[r2SCAN meta-GGA] amorphous InGaZnO4 of low density (5.53 g/cm³), O atom (bonded to 4 In; 3.38 Å from the defect) at an O vacancy (charge 0; the missing O was bonded to 2 In, 1 Ga and 1 Zn; nearest metals Ga at 1.4 Å, Zn at 1.6 Å, In at 2.5 Å, In at 2.9 Å and Ga at 3.1 Å) (remark: such values missed their lab check; a learned potential made the glass): ¹⁷O quadrupolar coupling constant C_Q = 2.64 MHz, quadrupole asymmetry parameter η = 0.59